Simulation summary

Formula  Case  Theory  Calculated band gap [eV]  observed
CuAu-ordered InGaP2  1:1 superlattice  HISS  2.17  Ga0.5In0.5P (alloy, F-43m): band gap 1.9 eV (298 K, direct, random alloy (disordered Ga/In))